Simulation summary

zinc-blende ZnS [F-43m] | MACE-MPA-0 (machine-learned potential) | formation energy: -0.8 eV per atom [observed: formation enthalpy -205.98 kJ/mol (sphalerite, 298.15 K)]
(11-20)-oriented Zr2Hf2C3N surface [R-3m, rhombohedral], 4.9 Å film | GGA-PBEsol | theoretical band gap: 0.0 eV
GeSi5 [P3m1, trigonal] | LDA | volume: 20 Å³ per atom
(11-20)-oriented ordered Hf0.5Zr0.5 surface [P-6m2, hexagonal], 7.9 Å film | WC | theoretical band gap: 0.0 eV
TiSSe, neutral Se-on-S antisite in a sheet, 36-atom cell | GGA-PBEsol | theoretical gap between filled and empty levels: 0.000 eV
(100)-oriented PdCo3 surface [Imm2, orthorhombic], 7.7 Å film | GGA-PBEsol | work function: 4.5 eV
(110)-oriented zinc-blende aluminum arsenide surface [F-43m, cubic], 18.2 Å film | HSE06@PBE | theoretical band gap: 1.6 eV [observed: bulk AlAs (F-43m): band gap 2.16 eV (298 K)]
(10-10)-oriented CrHf2N3 surface [P-3m1, trigonal], 5.5 Å film | GGA-PBE | mean distance to the nearest neighbour: 2.014 Å | distance between the film's outermost nuclei: 4.217 Å | shortest distance between two atoms: 1.843 Å
NbTa3N4O4 [Cm, monoclinic], neutral Ta interstitial (Ta_i), 36-atom cell, from the pure elements | GGA-PBEsol | formation energy: 1.0 eV
Zr3HfCN3 [P3m1, trigonal] | GGA-PBEsol | density of states within about 0.4 eV of the Fermi level: 0.258 states/eV per atom
titanium oxybromide (TiOBr) [Pmmn, orthorhombic], 2D form, 1 layer | rev-vdW-DF2 | density of states within about 0.2 eV of the Fermi level: 0.567 states/eV per atom
(10-10)-oriented Nb2TaC3 surface [P-3m1, trigonal], 10.9 Å film | r2SCAN+rVV10 | work function: 4.2 eV